At the HSE06 level, Fr4OCl2 (100) [I4/mmm] (5.8 Å film) shows an average nearest-neighbor distance of 2.985 Å, a film thickness (nucleus to nucleus) of 3.377 Å and a shortest nearest-neighbor distance of 2.658 Å.

According to HSE06, LiTl2GaF6 (11-20) [P-3m1] (11.7 Å film) has an average nearest-neighbor distance of 2.049 Å, a film thickness (nucleus to nucleus) of 11.51 Å and a shortest nearest-neighbor distance of 1.844 Å.

According to r2SCAN, VRu2Ga (110) [Fm-3m] (8.4 Å film) has an average nearest-neighbor distance of 2.472 Å, a film thickness (nucleus to nucleus) of 6.827 Å and a shortest nearest-neighbor distance of 2.437 Å.

According to r2SCAN, Pd4Ag3Ga (100) [I4/mmm] (6.2 Å film) has an average nearest-neighbor distance of 2.643 Å, a film thickness (nucleus to nucleus) of 4.750 Å and a shortest nearest-neighbor distance of 2.517 Å.

According to r2SCAN+rVV10, a freestanding sheet of PbFAt [P4/nmm] (2 layers) has an average nearest-neighbor distance of 2.848 Å, a z_max − z_min of the atomic positions of 15.75 Å and an average layer spacing d_avg of 9.455 Å.

At the r2SCAN level, IrPtNi2Al4 (100) [I4mm] (4.1 Å film) shows an average nearest-neighbor distance of 2.490 Å, a film thickness (nucleus to nucleus) of 2.201 Å and a shortest nearest-neighbor distance of 2.439 Å.

At the r2SCAN level, Bi (11-20) [P6_3/mmc] (10.7 Å film) shows an average nearest-neighbor distance of 3.017 Å, a film thickness (nucleus to nucleus) of 7.872 Å and a shortest nearest-neighbor distance of 2.994 Å.

According to r2SCAN, Co3Ni2Al5 (110) [P4/mmm] (8.0 Å film) has an average nearest-neighbor distance of 2.412 Å, a film thickness (nucleus to nucleus) of 6.171 Å and a shortest nearest-neighbor distance of 2.361 Å.

At the PBEsol level, the (100) surface of BaMn2Ge2 [I4/mmm] (4.0 Å film) shows an average nearest-neighbor distance of 2.555 Å, a film thickness (nucleus to nucleus) of 2.265 Å and a shortest nearest-neighbor distance of 2.384 Å.

According to HSE06, ScBiO3 (100) [Pnma] (8.8 Å film) has an average nearest-neighbor distance of 2.088 Å, a film thickness (nucleus to nucleus) of 7.652 Å and a shortest nearest-neighbor distance of 1.981 Å.

According to PBEsol, Te (010) [P2_12_12_1] (4.2 Å film) has an average nearest-neighbor distance of 2.743 Å, a film thickness (nucleus to nucleus) of 2.446 Å and a shortest nearest-neighbor distance of 2.742 Å.

At the HSE06 level, the (001) surface of RhSbS [P213] (6.0 Å film) shows an average nearest-neighbor distance of 2.361 Å, a film thickness (nucleus to nucleus) of 4.446 Å and a shortest nearest-neighbor distance of 2.276 Å.

According to r2SCAN, TaAu5 (100) [C2/m] (6.0 Å film) has an average nearest-neighbor distance of 2.798 Å, a film thickness (nucleus to nucleus) of 3.764 Å and a shortest nearest-neighbor distance of 2.784 Å.

According to r2SCAN, ScTi4Ir5 (110) [P4/mmm] (4.2 Å film) has an average nearest-neighbor distance of 2.587 Å, a film thickness (nucleus to nucleus) of 2.233 Å and a shortest nearest-neighbor distance of 2.488 Å.

At the r2SCAN level, the (100) surface of ScNiAlN [P4/nmm] (9.9 Å film) shows an average nearest-neighbor distance of 2.066 Å, a film thickness (nucleus to nucleus) of 9.007 Å and a shortest nearest-neighbor distance of 1.861 Å.

According to r2SCAN, BiSO (100) [I4/mmm] (3.9 Å film) has an average nearest-neighbor distance of 2.078 Å, a film thickness (nucleus to nucleus) of 2.166 Å and a shortest nearest-neighbor distance of 2.072 Å.